Computed values

[HISS] diamond cubic Si (space group Fd-3m), interstitial Ta, net spin 3 μB at charge +2 and 2 μB at charge +1 (remark: the spin is unsure; from an extrapolated curve; such barriers missed their lab check, and real ones can be far lower): classical capture barrier from the configuration-coordinate curves (electron capture at charge +2) = 1.59 eV